Ba2GaTe4 (P21/m) by r²SCAN+rVV10 → stiffness matrix element C11 43.2 GPa, stiffness matrix element C12 14.7 GPa, stiffness matrix element C13 21.7 GPa, stiffness matrix element C22 78.0 GPa, stiffness matrix element C23 15.9 GPa, stiffness matrix element C33 46.5 GPa
monoclinic Ti3NbO8 (C2/m, #12) by DFT-HSE06 → magnitude of the largest Ti magnetic moment within atomic spheres 0.61 μB
tetragonal Pd14ZnAl (P4/mmm, #123) by DFT-r2SCAN → N(EF) 1.12 per eV per atom
monoclinic AgCd3Br8 (C2/m, #12) by DFT-HSE06 → calculated minimum direct energy gap 0.58 eV
orthorhombic MnCoNi4 (Pmmm, #47) by DFT-r2SCAN → stiffness matrix element C44 141 GPa, stiffness matrix element C55 50.1 GPa, stiffness matrix element C66 135 GPa
Ca2ScHfBi4 (P2/m) by r²SCAN+rVV10 → EF-referenced center of mass of the occupied Bi 6p partial DOS -1.85 eV
Ra2La3Cu2AmO10 (Amm2) by r²SCAN+U → saturation magnetisation μ_0M_s 0.17 T
hexagonal Ca6IrSb2 (P-62m, #189) by r²SCAN+rVV10 → average partial charge on calcium by Bader partitioning 1.29 e, average partial charge on iridium by Bader partitioning -3.36 e, average partial charge on antimony by Bader partitioning -2.19 e
AcCmV2O8 (I-4m2) by DFT-r2SCAN → Cm 5f orbital occupancy per atom 7.1, ε_5f − E_VBM (Cm, occupied states) -0.62 eV, V 3d orbital occupancy per atom 2.9, occupied V 3d band centre relative to the VBM -3.32 eV, O 2p orbital occupancy per atom 4.8, occupied O 2p band centre relative to the VBM -2.31 eV
monoclinic BaMnP2O7 (P2_1/c, #14) by r²SCAN+U → hole eff. mass (b direction) 42 m₀
Tl2PaSb2Se6 (C2/m) by r²SCAN+rVV10 → size of the spin moment per protactinium atom with spin-orbit interaction included 0.88 μB
triclinic CsHPO3F (P-1, #2) by DFT-r2SCAN → K/G 2.62, speed of sound (longitudinal) 2.76 km/s, shear sound velocity 1.39 km/s, Debye velocity 1.55 km/s, ΘD 183 K, minimum lattice thermal conductivity 0.48 W m⁻¹ K⁻¹
orthorhombic BaAl4S7 (Pmn2_1, #31) by DFT-r2SCAN → K/G 1.69, speed of sound (longitudinal) 4.72 km/s, shear sound velocity 2.71 km/s, Debye velocity 3.01 km/s, ΘD 315 K, minimum lattice thermal conductivity 0.70 W m⁻¹ K⁻¹
monoclinic Mn2Au8Zn (C2/m, #12) by DFT-r2SCAN → N(EF) 0.26 per eV per atom
orthorhombic Sc3AuGa3 (Imm2, #44) by DFT-r2SCAN → Sc-3d N(EF) per eV per Sc atom 0.87, Au-5d N(EF) per eV per Au atom 0.085, Ga-4s N(EF) per eV per Ga atom 0.020, Ga-4p N(EF) per eV per Ga atom 0.25
orthorhombic La4AgSiN (Cmcm, #63) by DFT-r2SCAN → N(EF) 0.15 per eV per atom